First-principles data

BaCuZn2 (R-3m), (11-20) surface, 6.4 Å film by WC → surface energy per unit area 1.09 J m⁻²
Ta₂W₉Mo (I4/mmm) by HSE06 → DOS within ~0.4 eV of E_F 0.298 states/eV per atom
Cs₂OsO₂F₄ (I4/mmm), S_O defect, 1/8 substitution by DD-PBE0 → computed largest spacing between adjacent energy levels near the Fermi level 4.939 eV, computed electronic gap between occupied and empty levels 4.939 eV
AgCuAl2Te4 (I-42m) by r²SCAN → elastic constant C33 70.45 GPa, elastic constant C44 28.08 GPa, Hill-averaged Poisson ratio 0.321, polycrystalline longitudinal elastic wave velocity v_l 3.922 km/s, polycrystalline transverse sound velocity 2.016 km/s, Debye temperature derived from elastic moduli 218.9 K
La₂PdCu₃Ge₄ (P4̄m2), neutral Cu_La defect, simulation box of 30 atoms by SOGGA → DOS within ~0.4 eV of E_F 0.453 states/eV per atom
Y₂NiF₈ (001) (C2/m), 8.6 Å thick film by PBEsol+U → net magnetic moment μ 0.18 Bohr magnetons per atom
Y₂ZrO₅ (C2/c), neutral V_Zr defect, 32-atom supercell, referenced to the pure elements by PET-OMat-S (machine-learned potential) (remark: doubtful: the cell, or its vacuum, may be too small for this result) → formation enthalpy 14.91 eV
Nb₂CoAl₃ (P6₃/mmc) by GGA-PBEsol (remark: without LO-TO splitting) → top zone-centre optical mode 528 1/cm
Ti₃MoPt (010) (Cmcm), 7.9 Å thick film by r²SCAN → electron work function 3.85 eV
RbMgSb (P4/nmm) by r²SCAN → electron effective mass 0.29 mₑ
Pt₃Te₈ (R3̄) by r2SCAN+D3(BJ) → DOS within ~0.4 eV of E_F 0.460 states/eV per atom
TaMo₆ (112̄0) (R3̄), 11.8 Å thick film by r²SCAN → surface energy per unit area 3.28 J m⁻²
Mg3RuO6 (R-3), Os substituting for Ru (site 2 of 2), 1 in 4 by r2SCAN+rVV10 → DOS within ~0.4 eV of E_F 0.205 states/eV per atom, electron spin polarization in an energy window around E_F 91.16 %, total spin magnetic moment of the cell 8 μB, maximum local spin moment 1.663 μB
BaCo₂B₂ (101) (I4/mmm), 13.7 Å thick film by LDA (remark: doubtful: it includes the strain energy of another functional's geometry) → surface energy per unit area 1.88 J m⁻²
FeBi₂ (101) (I4/mcm), 6.5 Å thick film by r²SCAN → net magnetic moment μ 0.96 Bohr magnetons per atom
Sr₂ZnPAs (110) (Cmc2₁), 4.1 Å thick film by HSE06 → computed direct band gap 1.653 eV